| compound | functional | remark | result |
|---|---|---|---|
| rock salt-type KCl (001) covered by Tl (0001) | r2SCAN+rVV10 with HSE06 band edges | - | barrier height ΦBn 2.71 eV |
| Pnma IrGe(001) on Pca21 ZrO2(100) | r2SCAN+rVV10 with HSE06 band edges | this method failed a lab check: a barrier's change between two metals on one substrate | barrier height ΦBn 1.49 eV; barrier height ΦBp 4.01 eV |
| rhombohedral Sb (0001) contact to monoclinic In6S7 (100) | r2SCAN+rVV10 with HSE06 band edges | this method failed a lab check: a barrier's change between two metals on one substrate | barrier height ΦBn 0.258 eV; barrier height ΦBp 0.447 eV |
| PdSi–Ga2AsP (110) interface | r2SCAN with HSE06 band edges | this method failed a lab check: a barrier's change between two contacts on one III–V crystal; this method failed a lab check: a barrier's change between two nitrides or other such compounds on Si or Ge | barrier height ΦBn 1.16 eV; barrier height ΦBp 0.650 eV |